DFT results

r2SCAN meta-GGA predicts that Si2 Zr1 (space group No. 181) (cell parameters taken from TaSi2) has an elastic stiffness constant C33 of 581.3 GPa, an elastic stiffness constant C44 of 95.69 GPa, a VRH Poisson's ratio of 0.262, a polycrystalline longitudinal sound velocity of 8.491 km/s, a polycrystalline transverse sound velocity of 4.824 km/s and a θD from the mean sound velocity of 655.8 K. As measured, unstrained Si2 Zr1 (Cmcm) has a Poisson's ratio of 0.22 and a Debye temperature of 678 K.

DFT-LDA gives AgTaO3 (space group Pm-3m) (on the lattice of KTaO3) a conduction-band effective mass of 0.32 m0.

HSE06 hybrid DFT gives Al1 La3 Mn1 S7 (space group No. 173) (spin-polarized, FM) a magnetic moment of 0.4 μ_B/atom.

PET-MAD-S 1.6 (machine-learned potential) predicts that LiIn3As2S2 (space group P-4m2) (remark: without LO-TO splitting) has a highest phonon wavenumber at q = 0 (without LO–TO splitting) of 360 cm-1.

HSE06+D3(BJ) gives C10H2I2O2S2 (space group No. 14) a calculated lowest direct bandgap of 1.792 eV and a directionally averaged hole effective mass (harmonic mean) of 1.280 m0.

PET-MAD-S 1.6 (machine-learned potential) predicts that Ag1 Au1 W16 (space group No. 12) has a lowest optical-branch frequency at the BZ center (negative for an imaginary mode) of 73.66 cm-1.

SCAN gives As4 Ga3 In3 P2 (space group No. 156) a volume per atom of 25 Å³/atom.

PBEsol+SOC predicts that C2 Mn1 Sc1 (space group No. 129) has a density of states N(E) averaged over approximately EF ± 0.2 eV of 0.588 states/eV per atom, a largest local magnetic moment (spin contribution) of 1.050 μ_B and a maximum absolute site-resolved orbital moment m_orb of 0.014 μ_B.